DFT results

At the r²SCAN level, Si3B4 (C2/m) shows a density of 2.40 g/cm³, an energy above competing phases of 53 meV/atom and a cohesive energy of 5.52 eV/atom.

According to HSEsol, Cu2FeGaS4 (I-42m) has a volume of 18.2 Å³ per atom.

At the r²SCAN level, K$_4$BN$_2$Cl (Fdd2) shows an energy of formation of -0.93 eV per atom.

At the r²SCAN level, the (110) facet of barium chromium oxide BaCr$_4$O$_6$ (P4/mmm) shows a surface energy of 1.24 J/m².

According to r²SCAN, Cu3Au-type Pt$_3$Mn has a shear modulus of 93 GPa and a Young's modulus of 247 GPa.

According to r²SCAN, the tungsten manganese cobalt boride W$_2$MnCoB$_2$ (Pmn2$_1$) has a net moment of 0.00 μB per atom.

At the GGA-PBEsol level, W$_2$Ta$_2$TiB$_4$C$_3$ (P$\bar{6}$m2) shows a bulk modulus of 335 GPa.

According to r²SCAN, the (122) surface of HfTi2Cr3Ge3 (Amm2) has a surface energy of 1.93 J/m².

According to r²SCAN, Mo$_5$V$_2$NbLi$_4$N$_{12}$ (P321) has a density of 6.52 g/cm³, an energy above competing phases of 17 meV/atom, a cohesive energy of 5.45 eV/atom and a states at Fermi level of 0.15 per eV per atom.

At the r2SCAN+rVV10 level, MoScSbO$_6$ (P2$_1$) shows a density of 5.76 g/cm³, an energy above competing phases of 2 meV/atom, a cohesive energy of 5.81 eV/atom and a states at Fermi level of 0.05 per eV per atom.

According to r²SCAN, Tl$_3$HSe$_2$O$_8$ (C2/m) has a net moment of 0.00 μB per atom.

At the r2SCAN+U level, the vanadium molybdenum oxide V$_2$MoO$_5$ (P2/c) shows a net moment of 0.50 μB per atom.

At the PBEsol+DMFT at 600 K with a fixed double counting, paramagnetic level, VCoRuSi (P4/nmm) (double counting: fixed, bands: pbesol, kelvin: 600) shows a paramagnet's gap by DMFT of 0.0 eV, a mass enhancement by DMFT of 1.77, an electronic heat capacity coefficient γ by DMFT, per formula unit of 24.0 mJ/(mol K²), a paramagnet's largest lasting local moment along one axis by DMFT of 0.60 μB and a largest instantaneous local moment along one axis by DMFT of 1.84 μB.

At the r²SCAN level, MnFeCo$_2$Al$_4$ intermetallic (Imm2) shows a bulk modulus of 141 GPa.

At the the RPA on formation and cohesion (on r2SCAN's orbitals) level, LiPdAg$_4$ intermetallic (C2/m) shows a cohesive energy by the RPA of 2.81 eV per atom and a formation energy by the RPA of -0.15 eV per atom.

At the r²SCAN level, the samarium niobium oxide Sm$_2$Nb$_2$O$_7$ (Fd$\bar{3}$m) shows a shear modulus of 88 GPa and a Young's modulus of 228 GPa.